Simulation summary

| compound | functional | remark | result |
|---|---|---|---|
| F-43m GaAs(110) on F-43m CdS(110) | r²SCAN+rVV10 | - | ideal work of adhesion 1.37 J/m²; smallest atom-to-atom distance between the two slabs 2.35 Å; interface dipole Δ -0.05 eV |
| a-B0.5La0.5O0.91N0.39 on top of GaN | dielectric-dependent PBE0 | a learned potential made the glass | calculated E_g (insulator) 5.167 eV |
| monolayer MoSSe (Se side down) in contact with TaN(100) | r²SCAN+rVV10 with HSE06 band edges | this method failed a lab check: a barrier's change between two contacts, against spectra | Schottky barrier height for electrons 0.453 eV; Schottky barrier height for holes 1.494 eV |
| triclinic HfZrO4(110) [baddeleyite (110)]/LiTaO3(11-20) interface | r²SCAN+rVV10 with HSE06 band edges | - | barrier height for holes going from HfZrO4 to LiTaO3 0.32 eV; barrier height for electrons going from LiTaO3 to HfZrO4 0.44 eV |
| TaNi2/InP(001) interface | r²SCAN with HSE06 band edges | this method failed its lab check | Schottky barrier height for electrons 0.32 eV; Schottky barrier height for holes 1.01 eV |
| interface between Ni(111) and polar orthorhombic hafnia-type ZrO2(110) | r²SCAN+rVV10 | - | equilibrium interface separation d_eq 1.80 Å |
| amorphous La0.5Sm0.5O1.09N0.27 on Si | dielectric-dependent PBE0 | a learned potential made the glass; this method failed its lab check; 4f levels left out | calculated E_g (insulator) 3.402 eV |
| P4/nmm SnO(001) on P63/mmc Zr2N2S(0001) | r²SCAN+rVV10 | - | ideal work of separation (W_sep) 0.29 J/m²; shortest nearest-neighbour distance across the interface 3.24 Å; interface dipole Δ -0.30 eV |